First-principles data

1. Mn-doped Σ9 (221)[1-10] symmetric tilt grain boundary in fcc Rh, sitting substitutionally on Rh positions, solute excess counted as 4.62 solute atoms per nm²: r²SCAN + Landauer transport (remark: this method missed its lab check on pure metals' clean boundaries; what a magnetic solute adds depends strongly on the functional; may not be converged) spin-up channel area-specific resistance 1.03 fΩ m², spin-down channel area-specific resistance 1.32 fΩ m²